DFT results

Within r2SCAN, LaFe2Co11 (P4/mbm, no. 127) is found to have a calculated electronic band gap of 0.00 eV. PbZrS3 (Pnma, no. 62) was studied in G0W0 with spin-orbit coupling, where its calculated electronic band gap equals 2.26 eV. Be6Al2O9 (P31m, no. 157) was studied in HSE06, where its calculated electronic band gap equals 8.82 eV. Within HSE06, tetragonal sodium tantalate (P4/mbm, no. 127) is found to have a calculated electronic band gap of 3.79 eV. When NaTaO3 (orthorhombic, Pnma) is measured, the band gap is 4.1 eV (direct). Within r2SCAN, SmScRu2Si2 (Pmn21, no. 31) (remark: 4f levels left out) is found to have a calculated electronic band gap of 0.00 eV. lithium metasilicate (C2/m, no. 12) was studied in GW (G₀W₀@r²SCAN), where its calculated electronic band gap equals 10.59 eV. MgRu2O6 (P42/mnm) was studied in r2SCAN, where its calculated electronic band gap equals 0.23 eV. Within DD-RSH-CAM with spin-orbit coupling, ZrTiS6 (Pm) is found to have a calculated electronic band gap of 1.66 eV. Within G0W0 with spin-orbit coupling, scheelite zirconium germanate is found to have a calculated electronic band gap of 6.33 eV. Within G0W0 with spin-orbit coupling, Be3Te8SeO16F12 (P1, no. 1) is found to have a calculated electronic band gap of 5.32 eV. Ta3Se4 (Pnnm, no. 58) was studied in r²SCAN+rVV10, where its calculated electronic band gap equals 0.00 eV. GdLuY2RuBr5 (P1, no. 1) was studied in HSE06, where its calculated electronic band gap equals 0.00 eV. Ti2GeWN6 (P21/c, no. 14) was studied in r2SCAN, where its calculated electronic band gap equals 0.88 eV. Within r²SCAN+U+rVV10, LiFe3O2Cl6 (P-3m1, no. 164) is found to have a calculated electronic band gap of 1.95 eV. Cd2InSbTe2 (Imm2, no. 44) was studied in HSE06 with spin-orbit coupling, where its calculated electronic band gap equals 0.78 eV. Within HSE06, Cd6TeSe5 (P3m1, no. 156) is found to have a calculated electronic band gap of 0.85 eV. 8H-silicon carbide (P63mc, no. 186) was studied in evGW0, where its calculated electronic band gap equals 3.09 eV. Experimentally, it has a band gap of 2.86 eV (8H, indirect, exciton gap). K2Ba2OTe2 (I4/mmm) was studied in GW (G₀W₀@HSE06), where its calculated electronic band gap equals 4.29 eV. rubidium ruthenate (Pnma, no. 62) was studied in HSE06, where its calculated electronic band gap equals 2.69 eV. Within r²SCAN+U, Li2Zn6FeGaO8(CO3)2 (Pc, no. 7) is found to have a calculated electronic band gap of 1.88 eV. Ni2SeS (R-3m, no. 166) was studied in r²SCAN+rVV10, where its calculated electronic band gap equals 0.00 eV. Within r2SCAN, MgTi2Se3 (P63/mmc, no. 194) is found to have a calculated electronic band gap of 0.00 eV. KPb4B3N6 (Im-3m, no. 229) was studied in HSE06, where its calculated electronic band gap equals 0.00 eV. Within r²SCAN+U+rVV10, LiV4OF15 (Amm2, no. 38) is found to have a calculated electronic band gap of 0.74 eV.